Simulation summary

hcp Lu(0001)/cubic V3Ge(111) by r²SCAN+rVV10 => work of interfacial separation 3.43 J m⁻², shortest nearest-neighbor distance across the interface 2.70 Å, work function of Lu minus that of V3Ge -0.251 eV
baddeleyite-type ZrO2(111) with a Cr(110) overlayer by r²SCAN+rVV10 (remark: this method failed a lab check: a work of adhesion's change between two substrates) => work of separation (WoS) 1.86 J m⁻², effective work of adhesion min(W_sep, 2γ_metal) 1.86 J m⁻², Young's contact angle 114 degrees
MgGa2O4(001) with a Rh(111) overlayer by r²SCAN+rVV10 (remark: this method failed a lab check: a work of adhesion's change between two substrates) => work of separation (WoS) 1.11 J m⁻², effective work of adhesion min(W_sep, 2γ_metal) 1.11 J m⁻², Young's contact angle 126 degrees
orthorhombic Zn2SnO4(101) [spinel (111)]/hexagonal GaS(0001) by r²SCAN+rVV10 => work of interfacial separation 0.438 J m⁻², shortest nearest-neighbor distance across the interface 2.23 Å, dipole-induced potential shift at the interface 1.97 eV